Calculated properties

## amorphous phase of In-Ga-Zn-O with 5:1:6 cation stoichiometry, In atom (bonded to 5 O; 2.76 Å from the defect) at an O vacancy holding two H (charge +2; as one H on metal and a hydroxyl; the missing O was bonded to 1 In and 2 Zn; nearest metals Zn at 1.9 Å, Zn at 2.0 Å, In at 2.2 Å, Zn at 2.7 Å and Zn at 3.1 Å)
DFT (r2SCAN) results
remark: such values missed their lab check, which had only other elements; a learned potential made the glass
QCC C_Q for In-115: -171 MHz
asymmetry parameter η of the electric field gradient tensor: 0.54

## tetragonal (P42/nmc) ZrO2 doped with Sr on 3.12% of the cation sites, with compensating vacancies on 1.56% and uncompensated vacancies on 3.12% of the O sites, fully relaxed Zr31SrO61 supercell, one special quasi-random structure
DFT (r2SCAN) results
remark: the same calculation in r2SCAN+rVV10 missed its lab check; the tetragonal cell is distorted, and is tetragonal only on average; the atoms moved further after the cell was relaxed, which leaves some stress
tr(ε^S)/3 (static, relative): 39.1
minimum principal static dielectric constant (clamped, constant strain): 22.1
intermediate principal value of the clamped static dielectric tensor: 38.6
largest principal low-frequency dielectric constant, clamped (fixed strain): 56.5

## ordered Hf0.5Zr0.5O2 (space group Pc, no. 7), W–vacancy complex (W(Hf)–V(Hf)), polar orthorhombic phase, Hf and Zr in alternate (001) planes, charge -3, spin 1/2, about C1 symmetry, nucleus: O with 1 W at 2.02 Å, 2 Zr at 2.15 to 2.26 Å and 1 Hf at 2.37 Å, 2.02 Å from the atom with the most spin
DD-PBE0 on HSE06 geometries results
a_iso(¹⁷O): 1.55 MHz
¹⁷O dipolar hyperfine coupling T (A∥ = a_iso + 2T): -4.06 MHz
e²qQ/h for ¹⁷O: -2.73 MHz
spin density integrated over the atom's Voronoi cell: 0.030 electrons

## oxygen-doped cubic BN (space group F-43m), 6.25% N-site substitution, 5.3×10²¹ cm⁻³, neutral dopants arranged periodically, fixed undoped r2SCAN cell, without spin-orbit interaction
HSE06 on r2SCAN geometries results
remark: not checked against measurements; the mass is rough, as the band is strongly mixed
band velocity at E_F normalised to the undoped value after correction for band folding by the dopant array: 1.05

## bare NiSi(010), in the setting Pnma, whose b is the shortest axis, F atom (in F2S; bonded to S; F-S 1.63 Å) of reacted SF4 (split into F2S (on Ni) and 2 × F (on Si)), coverage 0.89 per nm²
r2SCAN+rVV10 results
remark: the thin slab distorts; the surface is metastable, as it has a lower form; other products may be lower
perpendicular height above the outermost heavy atom of the adsorbate-free substrate: 3.1 Å

## a 5-atom Zn cluster on monolayer 1T-PtSe2, lowest form found, unreacted with the surface
DFT (PBEsol) results
remark: the same calculation in r2SCAN+rVV10 missed its lab check; the flat form isn't level
−E_form per atom of the adsorbed cluster, relative to isolated adatoms (positive = stable): 0.32 eV
energy to remove one atom from the cluster as an isolated adatom: 0.59 eV
formation energy per atom with respect to bulk metal: 0.89 eV
energy released per atom on forming the adsorbed cluster from free gas-phase atoms (positive if exothermic): 0.69 eV
fragmentation energy, N → 3 + 2 atoms, both fragments adsorbed: 0.86 eV

## intermediate in the aqueous cleavage of the Ge-O bond of Ge(GeH3)3-OGeH3 (a cluster model of germanium's native oxide) by acid hydrolysis with H3O⁺, 3 further explicit waters, etchant at 1 mol/L, associative path; at this point: adduct
B3LYP-D4/C-PCM results
internuclear distance of the scissile Ge–O bond to the leaving group: 2.416 Å

## a-InZnO (In:Zn = 2:1), O atom (bonded to 4 In at 2.07 to 2.52 Å), quenched structure 5, no defects
HSE06 on r2SCAN geometries results
remark: such values missed their lab check; a learned potential made the glass; the sign means little, as η is near 1
¹⁷O C_Q: -3.84 MHz

## bare TiN(100), Si atom (in SiH3; bonded to 3 H, and to N of the surface) of reacted SiH3Cl (split into SiH3 (on N and Ti) and Cl (on Ti)), coverage 0.86 per nm²
r2SCAN on r2SCAN+rVV10 geometries results
remark: other products may be lower
ground-state QTAIM charge of Si: 2.70 e
final-state Bader charge of Si, including the core-hole charge: 1.87 e
screening electrons gained by the adsorbate with the core hole (Bader count, which overstates charge transfer): 0.79

## tetragonal germanium(IV) oxide, Tc atom occupying a Ge lattice site, charge 0, spin 3/2, about D2h symmetry, nucleus: Ge with 6 O at 1.86 to 1.91 Å, 3.46 Å from the atom with the most spin, mean of 4 alike
r2SCAN on HSE06 geometries results
germanium-73 quadrupole coupling constant (QCC): 19.0 MHz
spin density integrated over the atom's Voronoi cell: 0.004 electrons

## gas-phase protolysis Ti(NH2)CpCl2 + NH3 → Ti(NH2)2CpCl + HCl
r2SCAN-D4//ωB97X-D3(BJ) results
remark: the same calculation in ωB97M-V missed its lab check on transition metals' reaction enthalpies
298 K reaction enthalpy: 95.3 kJ/mol

## the gas-phase dissociative ionization e⁻ + SbCl2(NEt2) → SbCl(NEt2)⁺ + Cl + 2 e⁻
CCSD(T)//ωB97X-D3(BJ) results
remark: not checked against measurements
0 K thermochemical limit for the reaction: 10.06 eV

## gaseous RhOCl, name: chlorooxorhodium
binary-encounter-Bethe (BEB) theory on Hartree-Fock orbitals with an ωB97M-V threshold results
remark: not checked against measurements; its ionization threshold is unsure
electron-impact ionisation rate coefficient for Maxwellian electrons at kT = 2 eV: 1.6e-16 m³/s
electron-impact ionisation rate coefficient for Maxwellian electrons at kT = 3 eV: 1.5e-15 m³/s

## hexagonal lanthanum sesquioxide (space group P-3m1, no. 164), Si–Sr complex (Si(La)–Sr(La)), charge +1, spin 1/2, about C1 symmetry, nucleus: La with 7 O at 2.35 to 2.70 Å, 2.7 Å from the atom with the most spin
hybrid DFT (HSE06) results
remark: a lower, rearranged state exists
spin density integrated over the atom's Voronoi cell: -0.004 electrons
PAW-sphere p spin population of the atom: -0.001 electrons
d-orbital spin population in the atom's PAW sphere: -0.002 electrons

## ordered Ga0.5Al0.5Sb (space group P-4m2, no. 115), B atom occupying a Sb lattice site, ordered compound, μ_i set to the pure elements
rev-vdW-DF2 with HSE06 band edges results
remark: not checked against measurements
energy of defect formation with the Fermi level at the gap centre: 1.59 eV
equilibrium charge state for a mid-gap Fermi level: -2 e

## reactant complex of the gas-phase oxidative addition Ru(acac)2(CO) + SiH2Cl2 → RuH(SiHCl2)(acac)2(CO), singlet; acac: acetylacetonate
ωB97X-D3(BJ) results
relative entropy at 298 K and 1 bar (vs. separated reactants): -165.8 J/(mol K)
additional inter-reactant Ru–Cl bond distance: 2.60 Å
bond order (Mayer) of the additional Ru···Cl bonding interaction between the reactants: 0.27
overall charge on the first reactant's atoms by Hirshfeld (stockholder) partitioning: -0.07 e